First-principles data

With r²SCAN+U, we obtain for Sr2YCu2FeO7 in Ima2 an O 2p PDOS per atom integrated over occupied states of 5.2 and a DOS-weighted average of E − E_VBM over occupied O 2p states of -2.57 eV.

With r2SCAN, we obtain for dichromium phosphide in P-62m a (ρλ)_max (worst transport axis) of 36.8 ×10⁻¹⁶ Ω m² and a charge-current spin polarization Pj of -38 %.

Calculations on Gd3Lu5O12 in P1 with r²SCAN shifted to the HSE06 gap yield an energy at which direct absorption first reaches 1 per micrometre of 5.22 eV, a calculated onset energy in excess of the band gap Eg of 0.08 eV, an energy at which direct absorption first reaches 10 per micrometre of 6.21 eV, an optical absorption coefficient for vertical transitions at a wavelength of 589 nm of 0.00 per μm and a limiting efficiency of a 0.5-micrometre-thick solar cell based on the direct absorption spectrum of 0.0 %.

Calculations on Ca3La5 in P4/mmm with r2SCAN yield a calculated density of 4.19 g/cm3.